trimethylsilylated α-cristobalite SiO₂(101) (2.4 OSiMe3/nm², 2.4 OH/nm²), O atom (in C2H4O2; bonded to H and C) of reacted acetic acid (turned into C3H7O2 (with CH3 from the slab, on Si)), coverage 0.61 per nm² | HSE06 ΔSCF on r2SCAN+rVV10 geometries (remark: its lab check passed, but had no case like this; one of several forms of this termination; other products may be lower) | O 1s binding energy (referenced to the vacuum level of the adsorbate-free surface, calibrated to one measured line) 537.54 eV | EB(O 1s) − EB(substrate O 1s) 0.31 eV